crystal  space group  system  method  uniaxial stress, positive in tension [GPa]
KBiHf<sub>2</sub>O<sub>6</sub>  Pmm2  +3% uniaxial strain along [100], other dimensions held  PBEsol  7.155